DFT results

MgNi3 (C2/m, No. 12), cadmium at the magnesium position (20-fold site), 1 in every 9 substituted by DFT (PBEsol) -> ΔE_sub 0.77 eV
hexagonal MgB2, yttrium at the magnesium position, 1 in every 8 substituted by r2SCAN meta-GGA -> ΔE_sub -1.26 eV
K3HWOS4 (Pmn21, No. 31), selenium at the sulfur position (site 2 of 3), 1 in every 16 substituted by r2SCAN meta-GGA -> ΔE_sub 0.37 eV
NbCrN (P4/nmm, No. 129), indium at the chromium position, 1 in every 8 substituted by r2SCAN meta-GGA -> ΔE_sub 2.41 eV
Pt7Cu (Fm-3m), Sb substituting for Pt (next to 2 Cu and 10 Pt), 1 in 28 by r2SCAN+SOC (remark: doubtful: it includes the strain energy of another functional's geometry) -> ΔE_sub -0.40 eV
scheelite CaWO4, tellurium at the calcium position, 1 in every 8 substituted by HSE06 hybrid DFT (remark: doubtful: two programs disagree under PBEsol) -> ΔE_sub 9.23 eV
CdIn2O4 (I41/amd), Co substituting for Cd, 1 in 4 by DFT (PBEsol) -> ΔE_sub 1.70 eV
Ru2Al3 (I4/mmm, No. 139), titanium at the aluminum position (next to 6 Al and 8 Ru), 1 in every 15 substituted by DFT (PBEsol) -> ΔE_sub -0.44 eV